Simulation summary

| Crystal | Symmetry | Case | Theory | Calculated energy gap [eV] | observed |
|---|---|---|---|---|---|
| AlB2-type VB2 | P6/mmm | -3% biaxial strain in the (0001) plane | r2SCAN meta-GGA | 0.00 | unstrained VB2 (P6/mmm): band gap 0 eV (a metal, no gap) |